hexagonal YCo4B (space group P6/mmm) by DFT-r2SCAN → dω/dP of the highest-frequency phonon 5.8 cm-1/GPa, Grüneisen parameter γi of the highest-wavenumber mode 1.54, minimum mode Grüneisen parameter for frequencies at or above 50 cm-1 0.0, bulk modulus of elasticity 164 GPa